Computed values

Within MGGAC, Al5SiS4 [I4/m] (at 4 GPa) is found to have a density of states within about 0.2 eV of the Fermi level of 0.236 states/eV per atom.
Within HSE, AsMo [P6_3/mmc] is found to have a calculated band gap of 0.00 eV.